First-principles data

PBEsol run on tetragonal AlGa4Cu in I4/mcm finished: DOS within ~0.4 eV of EF = 0.308 states/eV per atom